Calculated properties

Compound, Case, Method, Smallest bond length between C of the adsorbate and Mo of the surface [Å], Smallest bond length between H of the adsorbate and Mo of the surface [Å], Smallest bond length between O of the adsorbate and Mo of the surface [Å], Maximum C-H bond length within the adsorbate [Å], C–C bond length in the adsorbate [Å], r(C–O) within the adsorbate [Å]
CH3CHOH adsorbed on Mo(110) precovered with 2.9 (CH3)3CN per nm², 1.75 nm² cell, rev-vdW-DF2, 2.27, 2.08, 2.23, 1.15, 1.53, 1.50